Simulation summary

Formula & Functional & Remark & Energy of Cl in the substitutional position above its ground-state configuration there [eV] & Relative stability of the Cl interstitial/interstitialcy (energy above the lowest-energy Cl state there) [eV] \\
\hline
Cl diffusion in the Mo bulk & GGA-PBEsol & the same calculation in r2SCAN missed its lab check & 0.00 & 3.10 \\